DFT results

Task: estimate the r²SCAN result for Sc2Ru3Cu in R-3m, No. 166.
Answer: ⟨V_Bader⟩(Sc) 11.0 Å3, ⟨V_Bader⟩(Ru) 19.6 Å3 and ⟨V_Bader⟩(Cu) 14.1 Å3

Q: What does r²SCAN give for ZrNb3Mn8 in Cm, No. 8?
A: The ⟨V_Bader⟩(Zr) is 14.7 Å3, the ⟨V_Bader⟩(Nb) is 17.0 Å3 and the ⟨V_Bader⟩(Mn) is 14.5 Å3.

Task: estimate the r²SCAN result for VCrRh6 in P4/mmm, No. 123.
Answer: ⟨V_Bader⟩(V) 9.1 Å3, ⟨V_Bader⟩(Cr) 9.6 Å3 and ⟨V_Bader⟩(Rh) 14.9 Å3

Task: estimate the r2SCAN+rVV10 result for As2Te2S in R-3m, No. 166.
Answer: ⟨V_Bader⟩(As) 18.5 Å3, ⟨V_Bader⟩(Te) 34.8 Å3 and ⟨V_Bader⟩(S) 21.6 Å3

Task: estimate the r²SCAN result for TiFeRh4Zn2 in P4/mmm, No. 123.
Answer: ⟨V_Bader⟩(Ti) 8.9 Å3, ⟨V_Bader⟩(Fe) 10.3 Å3, ⟨V_Bader⟩(Rh) 16.9 Å3 and ⟨V_Bader⟩(Zn) 10.8 Å3

Q: What does r²SCAN give for Pd6BiSe in R-3m, No. 166?
A: The ⟨V_Bader⟩(Pd) is 16.1 Å3, the ⟨V_Bader⟩(Bi) is 19.1 Å3 and the ⟨V_Bader⟩(Se) is 16.9 Å3.

Q: What does r²SCAN give for SnB2O3F2 in P31m?
A: The ⟨V_Bader⟩(Sn) is 20.1 Å3, the ⟨V_Bader⟩(B) is 1.1 Å3, the ⟨V_Bader⟩(O) is 12.4 Å3 and the ⟨V_Bader⟩(F) is 12.2 Å3.

Task: estimate the r²SCAN result for BaCa6O(AsO4)4 in R-3m, No. 166.
Answer: ⟨V_Bader⟩(Ba) 25.1 Å3, ⟨V_Bader⟩(Ca) 11.9 Å3, ⟨V_Bader⟩(As) 7.7 Å3 and ⟨V_Bader⟩(O) 15.7 Å3

Task: estimate the r2SCAN+U+rVV10 result for K2NiCl5 in I4mm, No. 107.
Answer: ⟨V_Bader⟩(K) 21.1 Å3, ⟨V_Bader⟩(Ni) 10.7 Å3 and ⟨V_Bader⟩(Cl) 29.8 Å3

Task: estimate the r²SCAN result for V2CrGa in Ama2, No. 40.
Answer: ⟨V_Bader⟩(V) 12.3 Å3, ⟨V_Bader⟩(Cr) 13.6 Å3 and ⟨V_Bader⟩(Ga) 17.5 Å3

Q: What does r2SCAN+rVV10 give for Nb2Te6I in P2_1/c, No. 14?
A: The ⟨V_Bader⟩(Nb) is 14.9 Å3, the ⟨V_Bader⟩(Te) is 35.1 Å3 and the ⟨V_Bader⟩(I) is 40.6 Å3.

Q: What does r²SCAN give for NaWSbO6 in Imma?
A: The ⟨V_Bader⟩(Na) is 9.8 Å3, the ⟨V_Bader⟩(W) is 8.5 Å3, the ⟨V_Bader⟩(Sb) is 8.7 Å3 and the ⟨V_Bader⟩(O) is 15.2 Å3.

Task: estimate the r²SCAN result for Tm2Co3Ga9 in Cmcm, No. 63.
Answer: ⟨V_Bader⟩(Tm) 14.9 Å3, ⟨V_Bader⟩(Co) 14.1 Å3 and ⟨V_Bader⟩(Ga) 15.5 Å3

Q: What does r²SCAN give for Mg2Pd3Au3 in Pmmm, No. 47?
A: The ⟨V_Bader⟩(Mg) is 5.5 Å3, the ⟨V_Bader⟩(Pd) is 18.4 Å3 and the ⟨V_Bader⟩(Au) is 20.8 Å3.

Task: estimate the r2SCAN+rVV10 result for C4H4Mo2N2O6 in Pbca, No. 61.
Answer: ⟨V_Bader⟩(Mo) 9.1 Å3, ⟨V_Bader⟩(C) 9.4 Å3, ⟨V_Bader⟩(O) 15.1 Å3, ⟨V_Bader⟩(N) 13.3 Å3 and ⟨V_Bader⟩(H) 5.9 Å3

Q: What does r2SCAN+rVV10 give for K2SnBr4 in P21212?
A: The ⟨V_Bader⟩(K) is 21.5 Å3, the ⟨V_Bader⟩(Sn) is 24.1 Å3 and the ⟨V_Bader⟩(Br) is 41.3 Å3.

Q: What does r2SCAN+rVV10 give for TaTeS in P2_1/m, No. 11?
A: The ⟨V_Bader⟩(Ta) is 14.0 Å3, the ⟨V_Bader⟩(Te) is 31.7 Å3 and the ⟨V_Bader⟩(S) is 24.3 Å3.

Q: What does r²SCAN give for Sr3Zn3Al2 in Cmcm, No. 63?
A: The ⟨V_Bader⟩(Sr) is 21.7 Å3, the ⟨V_Bader⟩(Zn) is 30.9 Å3 and the ⟨V_Bader⟩(Al) is 25.1 Å3.

Task: estimate the r²SCAN result for Rb2HfF6 in P-3m1, No. 164.
Answer: ⟨V_Bader⟩(Rb) 24.7 Å3, ⟨V_Bader⟩(Hf) 9.7 Å3 and ⟨V_Bader⟩(F) 15.8 Å3

Q: What does r2SCAN+rVV10 give for BaSnF4 in P4/nmm?
A: The ⟨V_Bader⟩(Ba) is 22.8 Å3, the ⟨V_Bader⟩(Sn) is 22.6 Å3 and the ⟨V_Bader⟩(F) is 13.8 Å3.

Task: estimate the r²SCAN result for Ag3SbS4 in Pmn2_1, No. 31.
Answer: ⟨V_Bader⟩(Ag) 22.5 Å3, ⟨V_Bader⟩(Sb) 19.6 Å3 and ⟨V_Bader⟩(S) 26.7 Å3

Task: estimate the r2SCAN+U+rVV10 result for Fr2NaVCl6 in Fm-3m, No. 225.
Answer: ⟨V_Bader⟩(Fr) 38.9 Å3, ⟨V_Bader⟩(Na) 9.1 Å3, ⟨V_Bader⟩(V) 9.4 Å3 and ⟨V_Bader⟩(Cl) 30.1 Å3

Task: estimate the r²SCAN result for Y4Co2Zn3 in P2/m, No. 10.
Answer: ⟨V_Bader⟩(Y) 17.1 Å3, ⟨V_Bader⟩(Co) 19.8 Å3 and ⟨V_Bader⟩(Zn) 26.0 Å3

Q: What does r2SCAN+rVV10 give for MgWO3(TeO3) in R3, No. 146?
A: The ⟨V_Bader⟩(Mg) is 4.5 Å3, the ⟨V_Bader⟩(W) is 9.3 Å3, the ⟨V_Bader⟩(Te) is 17.1 Å3 and the ⟨V_Bader⟩(O) is 15.5 Å3.

Q: What does r2SCAN+rVV10 give for RbLiHfSe3 in Cmcm, No. 63?
A: The ⟨V_Bader⟩(Rb) is 27.0 Å3, the ⟨V_Bader⟩(Li) is 3.2 Å3, the ⟨V_Bader⟩(Hf) is 13.5 Å3 and the ⟨V_Bader⟩(Se) is 35.6 Å3.

Task: estimate the r²SCAN result for Sr2CaMg3 in P4/mmm, No. 123.
Answer: ⟨V_Bader⟩(Sr) 25.6 Å3, ⟨V_Bader⟩(Ca) 18.8 Å3 and ⟨V_Bader⟩(Mg) 46.9 Å3

Q: What does r²SCAN give for V2Co3Rh3 in Pmmm?
A: The ⟨V_Bader⟩(V) is 9.2 Å3, the ⟨V_Bader⟩(Co) is 11.4 Å3 and the ⟨V_Bader⟩(Rh) is 15.7 Å3.

Q: What does r²SCAN give for Ca2RhIrGe2 in Ibam, No. 72?
A: The ⟨V_Bader⟩(Ca) is 14.8 Å3, the ⟨V_Bader⟩(Rh) is 19.0 Å3, the ⟨V_Bader⟩(Ir) is 21.4 Å3 and the ⟨V_Bader⟩(Ge) is 25.6 Å3.

Q: What does r²SCAN give for Y4Co2InGe4 in C2/m, No. 12?
A: The ⟨V_Bader⟩(Y) is 16.0 Å3, the ⟨V_Bader⟩(Co) is 15.6 Å3, the ⟨V_Bader⟩(In) is 28.8 Å3 and the ⟨V_Bader⟩(Ge) is 23.7 Å3.

Q: What does r2SCAN+rVV10 give for C12H8Cl2CoN4S2 in P-1, No. 2?
A: The ⟨V_Bader⟩(Co) is 9.5 Å3, the ⟨V_Bader⟩(C) is 10.3 Å3, the ⟨V_Bader⟩(N) is 15.0 Å3, the ⟨V_Bader⟩(H) is 6.0 Å3, the ⟨V_Bader⟩(S) is 27.3 Å3 and the ⟨V_Bader⟩(Cl) is 30.6 Å3.

Task: estimate the r²SCAN result for Ag10Si4O13 in P-1.
Answer: ⟨V_Bader⟩(Ag) 18.1 Å3, ⟨V_Bader⟩(Si) 2.8 Å3 and ⟨V_Bader⟩(O) 13.5 Å3

Q: What does r²SCAN give for Y12SnSi4S28 in P1, No. 1?
A: The ⟨V_Bader⟩(Y) is 14.6 Å3, the ⟨V_Bader⟩(Sn) is 13.8 Å3, the ⟨V_Bader⟩(Si) is 5.3 Å3 and the ⟨V_Bader⟩(S) is 26.9 Å3.